Calculated properties

Crystal, System, Theory, Remark, Result
wurtzite AlN, "substitutional B impurity at the Al site paired with a H interstitial defect, Q = 0, S = 1/2, point group ~Cs", PBEsol on HSE06 geometries, this charge is never the stable one, net spin magnetization summed over all Al sites 0.26 electrons; net spin magnetization summed over all B sites 0.44 electrons; net spin magnetization summed over all H sites 0.03 electrons; net spin magnetization summed over all N sites 0.27 electrons
alpha-Al2O3, "substitutional Cl impurity at the O site paired with a substitutional Zr impurity at the Al site, +1 charge state, S = 1/2, symmetry close to C1", PBEsol on HSE06 geometries, -, net spin magnetization summed over all Al sites 0.05 electrons; net spin magnetization summed over all Cl sites 0.06 electrons; net spin magnetization summed over all O sites 0.26 electrons; net spin magnetization summed over all Zr sites 0.64 electrons